Computed values

Within PBE, stannite Cu2ZnSnS4 (-0.8% isotropic strain within the (001) plane) is found to have a perpendicular strain ε⊥ along the (001) normal of 0.975 %.